Computed values

| Formula | Space group | Functional | Result | observed |
|---|---|---|---|---|
| cubic Hf2CuZn | Fm-3m, no. 225 | DFT-r2SCAN | spontaneous magnetization 0.16 T; DOS spin polarization at E_F -73 % | - |
| trigonal CsNiIrBr6 | P312, no. 149 | r²SCAN+U+rVV10 | spontaneous magnetization 0.078 T | - |
| tetragonal BiSnMoO6 | P42nm, no. 102 | r²SCAN+U | spontaneous magnetization 0.098 T | - |
| Rb3NpGe2O8 | C2/m | DFT-r2SCAN | spontaneous magnetization 0.096 T | - |
| tetragonal EuMgAg5 | I-4m2, no. 119 | DFT-r2SCAN | spontaneous magnetization 0.59 T; DOS spin polarization at E_F 23 % | - |
| Zn3Ga2Cr12S24 | I-4m2 | DFT-r2SCAN | spontaneous magnetization 0.19 T | - |
| monoclinic Cu3O2(AsF6) | C2/m, no. 12 | r²SCAN+rVV10 | spontaneous magnetization 0.14 T; DOS spin polarization at E_F -100 % | - |
| rhombohedral K2SrZn3F12 | R-3m, no. 166 | DFT-r2SCAN | spontaneous magnetization 0.089 T; DOS spin polarization at E_F -100 % | - |
| cubic Co24Al5 | I-43m, no. 217 | DFT-r2SCAN | spontaneous magnetization 1.46 T; DOS spin polarization at E_F -61 % | - |
| monoclinic Ag3PuCl8 | C2/m, no. 12 | r²SCAN+rVV10 | spontaneous magnetization 0.12 T; DOS spin polarization at E_F 100 % | - |
| β-chromic arsenate | - | r²SCAN+U | spontaneous magnetization 0.52 T | - |
| orthorhombic MnNi3 | Pmmn, no. 59 | DFT-r2SCAN | spontaneous magnetization 1.46 T; DOS spin polarization at E_F -58 % | MnNi3 (Pm-3m): saturation magnetisation = 1.13 T (aged for maximum atomic ordering, approximate value) |
| A15 trivanadium silicide | Pm-3n, no. 223 | DFT-r2SCAN | spontaneous magnetization 0.17 T; DOS spin polarization at E_F -32 % | - |
| rhombohedral Ba4TiIr3O12 | R-3m, no. 166 | DFT-r2SCAN | spontaneous magnetization 0.030 T; DOS spin polarization at E_F -20 % | - |
| triclinic Sr6YMn(BO3)6 | P-1, no. 2 | r²SCAN+U | spontaneous magnetization 0.12 T | - |
| cubic Ni5GaSe8 | F-43m, no. 216 | DFT-r2SCAN | spontaneous magnetization 0.13 T; DOS spin polarization at E_F 98 % | - |
| Fe4Pd15Ag | P4/mmm | DFT-r2SCAN | spontaneous magnetization 0.74 T; DOS spin polarization at E_F -56 % | - |
| orthorhombic Mn2TeO6 | Pbcm, no. 57 | r²SCAN+U | spontaneous magnetization 0.96 T | - |
| hexagonal YMn3Ge2 | P63/mmc, no. 194 | DFT-r2SCAN | spontaneous magnetization 0.32 T; DOS spin polarization at E_F -32 % | - |
| monoclinic Na4Ag3Cl8 | C2/m, no. 12 | DFT-r2SCAN | spontaneous magnetization 0.011 T; DOS spin polarization at E_F -55 % | - |
| RbTcI6 | C2/m | r²SCAN+rVV10 | spontaneous magnetization 0.095 T; DOS spin polarization at E_F -5 % | - |
| trigonal Ac3NiAl2O9 | P-3m1, no. 164 | r²SCAN+U | spontaneous magnetization 0.066 T; DOS spin polarization at E_F 100 % | - |
| tetragonal Sr10Si6F | I-42m, no. 121 | DFT-r2SCAN | spontaneous magnetization 0.017 T; DOS spin polarization at E_F -44 % | - |
| NaCl-type americium monosulfide | - | DFT-r2SCAN | spontaneous magnetization 1.67 T; DOS spin polarization at E_F 62 % | - |